compound & symmetry & system & theory & mean-field estimate of the Curie point from J_ij fitted to HSE06 spin-configuration energies [K] & Weiss temperature θ from exchange constants fitted to HSE06 spin-configuration energies [K] & HSE06 spin-wave bandwidth from exchange constants fitted to magnetic orderings [meV] \\
\hline
VCrMgO4 & Imma, #74 & transition: Curie & HSE06 fit to orders & 149 & -157 & 54 \\